Compound; Symmetry; Method; Largest single-site spin moment (m_max) [μ_B]
CsNiC2N2Br; I4/mmm; BEEF-vdW; 1.499